crystal; space group; method; magnetization M [Bohr magnetons per atom]
BaNi4Si4; I4/m, #87; r2SCAN; 0.00